With PET-OMat-S (machine-learned potential), we obtain for Fe2ZrGe2 (I4/mmm) a bulk modulus of 154 GPa.